Within PBE, Ag3Au5 in I4/mmm (-1% biaxial strain in the (110) plane) (remark: doubtful: the k-mesh, or the interpolation on it, may be too coarse) is found to have an electronic DOS in a window of about ±0.2 eV centered on the Fermi energy of 0.287 states/eV per atom. Within PBEsol, a sheet of Hf4SeS3Te4 is found to have an electronic DOS in a window of about ±0.2 eV centered on the Fermi energy of 0.195 states/eV per atom.